Simulation summary

Calculations on gaseous ScOBr (name: bromooxoscandium) with binary-encounter-Bethe (BEB) theory on Hartree-Fock orbitals with an ωB97M-V threshold (remark: not checked against measurements; Hartree-Fock's electronic state may differ from DFT's) yield a total electron-impact ionization cross section at 12 eV of 0.552 Å², a total electron-impact ionization cross section at 15 eV of 2.25 Å², a total electron-impact ionization cross section at 20 eV of 4.55 Å², a total electron-impact ionization cross section at 30 eV of 7.14 Å², a total electron-impact ionization cross section at 50 eV of 9.02 Å² and a total electron-impact ionization cross section at 70 eV of 9.35 Å². Calculations on gaseous AlCl3(CO) (name: carbonyltrichloroaluminium) with binary-encounter-Bethe (BEB) theory on Hartree-Fock orbitals with an ωB97M-V threshold (remark: not checked against measurements) yield a total electron-impact ionization cross section at 12 eV of 0.0610 Å², a total electron-impact ionization cross section at 15 eV of 1.31 Å², a total electron-impact ionization cross section at 20 eV of 4.52 Å², a total electron-impact ionization cross section at 30 eV of 9.10 Å², a total electron-impact ionization cross section at 50 eV of 12.9 Å² and a total electron-impact ionization cross section at 70 eV of 13.7 Å². Calculations on gaseous NiHBr (name: bromohydridonickel) with binary-encounter-Bethe (BEB) theory on Hartree-Fock orbitals with an ωB97M-V threshold (remark: not checked against measurements; Hartree-Fock's electronic state may differ from DFT's) yield a total electron-impact ionization cross section at 12 eV of 0.522 Å², a total electron-impact ionization cross section at 15 eV of 1.89 Å², a total electron-impact ionization cross section at 20 eV of 3.79 Å², a total electron-impact ionization cross section at 30 eV of 6.03 Å², a total electron-impact ionization cross section at 50 eV of 7.57 Å² and a total electron-impact ionization cross section at 70 eV of 7.73 Å². With binary-encounter-Bethe (BEB) theory on Hartree-Fock orbitals with an ωB97M-V threshold, we obtain for gaseous SbHF2 (name: difluorohydridoantimony) (remark: not checked against measurements) a total electron-impact ionization cross section at 12 eV of 0.148 Å², a total electron-impact ionization cross section at 15 eV of 0.541 Å², a total electron-impact ionization cross section at 20 eV of 1.49 Å², a total electron-impact ionization cross section at 30 eV of 3.37 Å², a total electron-impact ionization cross section at 50 eV of 5.08 Å² and a total electron-impact ionization cross section at 70 eV of 5.65 Å². Calculations on gaseous GeCl(OEt) (name: chloro(ethoxo)germanium) with binary-encounter-Bethe (BEB) theory on Hartree-Fock orbitals with an ωB97M-V threshold (remark: not checked against measurements) yield a total electron-impact ionization cross section at 12 eV of 0.283 Å², a total electron-impact ionization cross section at 15 eV of 1.59 Å², a total electron-impact ionization cross section at 20 eV of 4.45 Å², a total electron-impact ionization cross section at 30 eV of 8.64 Å², a total electron-impact ionization cross section at 50 eV of 12.1 Å² and a total electron-impact ionization cross section at 70 eV of 12.9 Å². Calculations on gaseous WF5(SH) (name: pentafluoro(sulfanyl)tungsten) with binary-encounter-Bethe (BEB) theory on Hartree-Fock orbitals with an ωB97M-V threshold (remark: not checked against measurements; Hartree-Fock's electronic state may differ from DFT's) yield a total electron-impact ionization cross section at 12 eV of 0.122 Å², a total electron-impact ionization cross section at 15 eV of 0.592 Å², a total electron-impact ionization cross section at 20 eV of 1.74 Å², a total electron-impact ionization cross section at 30 eV of 5.10 Å², a total electron-impact ionization cross section at 50 eV of 8.76 Å² and a total electron-impact ionization cross section at 70 eV of 10.2 Å². Calculations on gaseous SbOBr2 (name: dibromooxoantimony) with binary-encounter-Bethe (BEB) theory on Hartree-Fock orbitals with an ωB97M-V threshold (remark: not checked against measurements; its ionization threshold is unsure) yield a total electron-impact ionization cross section at 12 eV of 0.401 Å², a total electron-impact ionization cross section at 15 eV of 2.25 Å², a total electron-impact ionization cross section at 20 eV of 5.39 Å², a total electron-impact ionization cross section at 30 eV of 9.32 Å², a total electron-impact ionization cross section at 50 eV of 12.2 Å² and a total electron-impact ionization cross section at 70 eV of 12.5 Å². With binary-encounter-Bethe (BEB) theory on Hartree-Fock orbitals with an ωB97M-V threshold, we obtain for gaseous POCl3 (name: phosphoryl chloride) (remark: not checked against measurements) a total electron-impact ionization cross section at 12 eV of 0.0374 Å², a total electron-impact ionization cross section at 15 eV of 0.775 Å², a total electron-impact ionization cross section at 20 eV of 3.39 Å², a total electron-impact ionization cross section at 30 eV of 7.50 Å², a total electron-impact ionization cross section at 50 eV of 11.2 Å² and a total electron-impact ionization cross section at 70 eV of 12.1 Å².